DFT results

BEEF-vdW gives half-Heusler RhTiSb (space group No. 216) a frequency of the lowest Γ-point optical mode (negative values denote imaginary frequencies) of 195.5 cm-1.
MACE-MPA-0 (machine-learned potential) gives the strontium copper manganese telluride SrCuMnTe3 (space group No. 11) a frequency of the lowest Γ-point optical mode (negative values denote imaginary frequencies) of 30.54 cm-1.